DFT results

Calculations on Bi₄KCs in P6₃mc, hexagonal with DFT (r2SCAN) yield a computed band gap of 0.00 eV.
Calculations on Sc₂RbSbSe₅ in P2₁/m, monoclinic with hybrid DFT (HSE06) yield a computed band gap of 1.80 eV.
With DFT (r2SCAN), we obtain for stannite copper cobalt tin sulfide a magnetisation of 0.00 T and a lead of parallel spins over the best other order of -27 meV per magnetic atom.
Calculations on Th2Re2O11 in I4/mmm with DFT (r2SCAN) yield a net magnetic moment of 0.00 μB per atom.
Calculations on CoCrO₅P in C2/c, monoclinic with r²SCAN+U yield a density of 4.26 g/cm³.
With DFT (r2SCAN), we obtain for Fe(OH)Cl₂·H₂O in P1, triclinic a density of 2.43 g/cm³, an energy above competing phases of 25 meV/atom and a cohesive energy of 3.60 eV/atom.
With hybrid DFT (HSE06), we obtain for Mg(OH)₂·H₂O in Cm, monoclinic a computed band gap of 5.76 eV.
With DFT-PBE, we obtain for BiBaO₂Br in Cmcm, orthorhombic a formation energy of -1.95 eV per atom.
Experimentally, GeS (orthorhombic, Pnma) has a formation enthalpy of -69 kJ/mol. Calculations on rocksalt germanium monosulfide with DFT-PBE yield a formation energy of -0.21 eV per atom.
Calculations on K2NaOF in P4/nmm with DFT (r2SCAN) yield a volume of 17.7 Å³ per atom.
Calculations on vanadium oxydibromide in Imm2, orthorhombic with r²SCAN+U yield a spin polarisation of a current along its best direction of 0.0 %, a largest altermagnetic splitting of 0.00 eV and a mean altermagnetic splitting of 0.000 eV.
Measurements on NbS2 (phase not stated) find a formation enthalpy of -356 kJ/mol (298.15 K). With r²SCAN+D4, we obtain for 3R-niobium disulfide a formation energy of -1.23 eV per atom.